Compound, Symmetry, Case, Method, Result
monoclinic WP2, -, "vanadium substituting for tungsten, 25% V", r²SCAN, electronic DOS in a window of about ±0.4 eV centered on the Fermi energy 0.362 states/eV per atom
(100)-oriented ZrCuP2 surface, "P4/nmm, tetragonal", 7.1 Å film, BLYP, electronic DOS in a window of about ±0.2 eV centered on the Fermi energy 0.313 states/eV per atom